- amorphous SiO₂ surface with an OH density of 4.1 nm⁻², H2O adsorbed on a full inhibitor layer of 1,2,4-triazole (bound by triazole + OH* → C2H2N3* + H2O; 3.4 per nm²), 1.45 nm² surface unit cell, gas-phase pressure of 10 Pa: transition-state theory on optB88-vdW//r2SCAN+rVV10 (remark: r2SCAN+rVV10 missed its lab check on layers' densities and losses; one patch of a glass that a learned potential made; the slab has a lower form) log10 of the equilibrium fractional coverage by the intact molecule, ignoring reactions (250 °C) -7.4
- amorphous Si3N4 with 4.3 NH2 and 4.3 NH per nm², HfI4 adsorbed on a full inhibitor layer of acetic acid (bound by AcOH + NH2* → C2H3O2* + NH3; 4.3 per nm²), less one molecule per cell,, 1.16 nm² cell, gas at 10 Pa: transition-state theory on r2SCAN+rVV10 (remark: not checked against measurements; one patch of a glass that a learned potential made; the slab has a lower form; with estimated vibrations) log10 of the equilibrium fractional coverage by the intact molecule, ignoring reactions (250 °C) 0.0
- clean (0001) surface of ruthenium, tetraisopropoxohafnium adsorbed, 1.57 nm² surface unit cell, gas-phase pressure of 10 Pa: transition-state theory on r2SCAN+rVV10 log10 of the equilibrium fractional coverage by the intact molecule, ignoring reactions (250 °C) 0.0
- clean (110) surface of tungsten, MoCl5 adsorbed on a full inhibitor layer of dichlorodimethylsilane (bound by SiMe2Cl2 → SiC2H6* + 2 Cl*; 2.0 per nm²), 1.48 nm² surface unit cell, gas-phase pressure of 10 Pa: transition-state theory on optB88-vdW//r2SCAN+rVV10 (remark: not checked against measurements; the inhibitors move aside, over an unknown barrier; with estimated vibrations) log10 of the equilibrium fractional coverage by the intact molecule, ignoring reactions (400 °C) 0.0
- bare noncrystalline Al₂O₃, aniline adsorbed, 1.11 nm² surface unit cell, gas-phase pressure of 10 Pa: transition-state theory on rev-vdW-DF2//r2SCAN+rVV10 (remark: this method missed its lab check on desorption; one patch of a glass that a learned potential made) log10 of the equilibrium fractional coverage by the intact molecule, ignoring reactions (250 °C) -0.1